W3MoS5Se3 (P3m1); HISS; theoretical minimum direct band gap: 1.523 eV